{"formula": "amorphous indium-zinc oxide (2:1 In:Zn)", "case": "Zn atom (bonded to 4 O; 2.62 Å from the defect) at an O vacancy with one H 3.3 Å away (charge -1; as H on metal; the missing O was bonded to 3 In and 1 Zn; the metals nearest to the vacant site are In at 1.8 Å, In at 1.9 Å, In at 2.0 Å, In at 3.4 Å and In at 3.5 Å)", "xc": "LAK on r2SCAN geometries", "remark": "such values missed their lab check; a learned potential made the glass; metals trap two of the electrons, and in HSE06 such forms are almost never as stable as charge +1", "nuclear quadrupole coupling constant C_Q of ⁶⁷Zn [MHz]": 27.0}